Simulation summary

- (121)-oriented scandium aluminate perovskite surface (Pnma), terminated by O over 2 O, O and O, from the bulk band edges: hybrid DFT (HSE06) VBM depth below vacuum 8.36 eV
- (21-30)-oriented wurtzite gallium phosphide surface, terminated by GaP over GaP, from the bulk band edges: DFT (r2SCAN) VBM depth below vacuum 5.34 eV [measured: GaP (F-43m): ionisation energy 5.86 eV]
- (110)-oriented La<sub>4</sub>Ga<sub>6</sub>O<sub>15</sub> surface (Ima2), terminated by a half-occupied layer of Ga over O, from the bulk band edges: DFT (r2SCAN) VBM depth below vacuum 6.28 eV
- (210)-oriented In<sub>3</sub>AlP<sub>4</sub> surface (P-43m), terminated by P over InAl, from the bulk band edges: DFT (r2SCAN) VBM depth below vacuum 5.26 eV
- (111)-oriented ZnMo<sub>2</sub>O<sub>4</sub> surface (Fd-3m), terminated by a half-occupied layer of Mo over Zn, from the bulk band edges: hybrid DFT (HSE06) VBM depth below vacuum 3.70 eV
- Ga7Te10 (R32), (01-12) surface, ending in 2 Ga over Te, from the bulk band edges: r2SCAN+rVV10 VBM depth below vacuum 4.87 eV
- (101)-oriented alpha-sodium amide surface (Fddd), terminated by H over Na, from the bulk band edges: DFT (r2SCAN) VBM depth below vacuum 4.27 eV
- (021)-oriented ZnInF<sub>3</sub> surface (Cmcm), terminated by F over Zn, from the bulk band edges: hybrid DFT (HSE06) VBM depth below vacuum 5.71 eV
- (010)-oriented Bi<sub>2</sub>W<sub>2</sub>O<sub>9</sub> surface (Pbcn), terminated by 2 O over 4 O, from the bulk band edges: DFT (r2SCAN) VBM depth below vacuum 7.52 eV
- Cu2CdSnTe3Se (Cm), (110) surface, ending in half a plane of Cd over Te, from the bulk band edges: r2SCAN+rVV10 VBM depth below vacuum 4.82 eV
- CdGeN2 (I-42d), (001) surface, ending in half a plane of N over CdGe, from the bulk band edges: hybrid DFT (HSE06) VBM depth below vacuum 7.43 eV
- (110)-oriented AgVP<sub>2</sub>S<sub>6</sub> surface (P2/c), terminated by a half-occupied layer of S over S, Ag, P, a half-occupied layer of S and S, from the bulk band edges: r2SCAN+rVV10 VBM depth below vacuum 5.98 eV
- (110)-oriented SrLaCrO<sub>4</sub> surface (I4mm), terminated by a half-occupied layer of O over SrLaCrO<sub>2</sub>, from the bulk band edges: hybrid DFT (HSE06) VBM depth below vacuum 5.69 eV
- Mg4MnO5 (C2/m), (101) surface, ending in Mg4MnO5 over Mg4MnO5, from the bulk band edges: hybrid DFT (HSE06) VBM depth below vacuum 4.29 eV
- (10-10)-oriented BaSr<sub>2</sub>O<sub>3</sub> surface (P-3m1), terminated by O (out of SrO) over Sr (out of SrO) and BaO, from the bulk band edges: DFT (r2SCAN) VBM depth below vacuum 4.79 eV
- (110)-oriented Dy<sub>3</sub>GaS<sub>6</sub> surface (Cmc2<sub>1</sub>), terminated by S over Dy, S and S, from the bulk band edges: DFT (r2SCAN) (remark: 4f levels left out) VBM depth below vacuum 6.06 eV
- SmCoO<sub>3</sub> (samarium cobaltite) (Pnma), (100) facet, terminated by 2 O over Sm, from the bulk band edges: r2SCAN+U (remark: 4f levels left out) VBM depth below vacuum 6.61 eV
- BaV4O9 (P2/c), (100) surface, ending in half a plane of Ba over O, from the bulk band edges: r2SCAN+U VBM depth below vacuum 3.53 eV
- (011)-oriented K<sub>4</sub>P<sub>2</sub>S<sub>6</sub>·4H<sub>2</sub>O surface (P2<sub>1</sub>/c), terminated by H over O, from the bulk band edges: DFT (r2SCAN) VBM depth below vacuum 4.46 eV
- (111)-oriented Ag<sub>3</sub>NbSe<sub>2</sub>S<sub>2</sub> surface (Cmm2), terminated by AgSe (out of Ag<sub>2</sub>Se) over AgNbSeS, from the bulk band edges: r2SCAN+rVV10 VBM depth below vacuum 4.98 eV
- (10-1)-oriented PdScF<sub>6</sub> surface (P-1), terminated by F over 2 F, from the bulk band edges: hybrid DFT (HSE06) VBM depth below vacuum 9.23 eV
- BiOSe (I4/mmm), (112) surface, ending in Bi over Se, from the bulk band edges: DFT (r2SCAN) VBM depth below vacuum 4.64 eV
- (01-11)-oriented Ba<sub>3</sub>HfSn<sub>2</sub>O<sub>9</sub> surface (P-3m1), terminated by HfSn<sub>2</sub>O<sub>6</sub> over Ba<sub>3</sub>O<sub>3</sub>, from the bulk band edges: hybrid DFT (HSE06) VBM depth below vacuum 6.68 eV
- Ba2NiTeO6 (R-3m), (10-14) surface, ending in half a plane of Ba over O, from the bulk band edges: hybrid DFT (HSE06) VBM depth below vacuum 5.31 eV